DFT results

1. In$_{2}$Ga$_{2}$P$_{3}$As (Cmm2): PET-OMAD-S (machine-learned potential) heat of formation -0.27 eV/atom
2. In$_{2}$AlP$_{2}$Sb (P$\bar{3}$m1): r2SCAN heat of formation -0.13 eV/atom